Calculated properties

amorphous SiO2 with 4.1 OH per nm², band of the bend of CH bonded to two C and Hf (the 5th highest in wavenumber of 5 such; 3 modes per cell) at the reacting site before the step O-H* + O-Hf(C5H5)(NMe2)2* → (O)2Hf(C5H5)(NMe2)* + HNMe2 (earlier: HfCp(NMe2)3 binds at O-H and loses NMe2 as HNMe2), 1.5 nm² cell by r2SCAN+rVV10 (remark: not checked against measurements; one small patch, and a learned potential made the glass) -> IR band intensity per simulation cell (electric field along the surface normal) 82 km/mol
Si(100)-(2×1)-H phase with all dimers doubly occupied as H–Si–Si–H, band of the symmetric C-H stretch of CH3 bonded to C (one mode per cell) at the reacting site after the step Si-H* + Si(nPr)Cl3 → Si-Si(nPr)Cl2* + HCl, 1.2 nm² cell by GGA-PBEsol (remark: not checked against measurements; the product may have lower forms) -> IR band intensity per simulation cell (electric field along the surface normal) 7.5 km/mol